Si3C4 (Pbam) by r2SCAN+rVV10 => magnetic moment 0.00 μB per atom
tetragonal Be6GeO8 (#121) by r2SCAN meta-GGA => magnetic moment 0.00 μB per atom